Computed values

With DFT-LDA, we obtain for the (10-11) surface of LaAl2Pb2 in P-3m1 (3.6 Å film) an electronic DOS in a window of about ±0.2 eV centered on the Fermi energy of 0.684 states/eV per atom.

With GGA-PBE, we obtain for WC-type niobium nitride(11-20) (8.9 Å thick layer) an electronic DOS in a window of about ±0.2 eV centered on the Fermi energy of 0.556 states/eV per atom.

Calculations on a thin film exposing the (110) face of PtSc₂Zn (thickness ~9 Å, Ta replacing the outermost Sc atoms) with PW91 yield an electronic DOS in a window of about ±0.2 eV centered on the Fermi energy of 0.819 states/eV per atom.

Calculations on alpha-tantalum(001) (10.0 Å thick layer) with GGA-PBEsol yield an electronic DOS in a window of about ±0.2 eV centered on the Fermi energy of 0.861 states/eV per atom.